With LC-ωPBE, we obtain for a Si DB backed by three Si atoms near the Si(001)/HfO2 interface (0.7 Å into the Si from interface 2, the lower (001) face of Si against HfO2, total charge 0, reaction: Si• + H2S → Si-SH + H) (remark: one path at one site in one model; the released atom ends up bonded, not free; not checked against measurements) an energy of the final state with respect to the neutral dangling bond plus free H2S of -0.21 eV.